Computed values

When AuZrF6 [P-1] is calculated with r2SCAN+rVV10, the energy of formation is -2.8 eV/atom.

When a random solid solution of CdTe<sub>1−x</sub>S<sub>x</sub> (x = 0.371) [F-43m, no. 216] is calculated with r2SCAN+rVV10, the energy of formation is -0.6 eV/atom.